Compound; Symmetry; Functional; Electron effective mass m* [m0]
Mg₂SnO₄; Pbam; HSE06 with spin-orbit coupling where it matters, over all directions; 0.33